Simulation summary

Task: estimate the DFT (r2SCAN) result for a Ga atom (neighbours O at 1.80, 1.84, 1.86 and 1.88 Å; nearest metal Zn at 3.15 Å; 2.41 Å from the defect) at interstitial H (charge +1; as a hydroxyl; nearest metals Ga at 2.4 Å, In at 2.6 Å, Zn at 3.2 Å, Zn at 3.4 Å and Ga at 3.8 Å) in amorphous InGaZnO4 of low density (5.24 g/cm³) (remark: not checked against measurements; a learned potential made the glass; the structure isn't a minimum in HSE06; without the cell's charged background, about 0.2 eV higher per unit of positive charge; with the core hole its sign may differ).
Answer: initial-state Ga 1s core-level shift (CLS) from the mean Ga binding energy in the defect-free film 0.25 eV and initial-state contribution to the Ga 1s binding energy shift, referenced to the same atom with no defect present 0.39 eV